Computed values

monoclinic Cs$_2$Ga$_2$BiAsO (Cm) by GGA-PBEsol => VRH shear modulus G 15.34 GPa, isotropic Young's modulus in the Voigt–Reuss–Hill (VRH) scheme 38.24 GPa, largest normal-mode wavenumber at the simulation cell's Brillouin-zone center 605.1 cm^-1, mixing energy relative to Cs$_2$Ga$_2$As$_2$O and Cs$_2$Ga$_2$Bi$_2$O in the C2/m structure 28.18 meV/atom, Voigt-Reuss-Hill Poisson ratio ν$_{VRH}$ 0.246, polycrystalline longitudinal sound velocity 2.796 km/s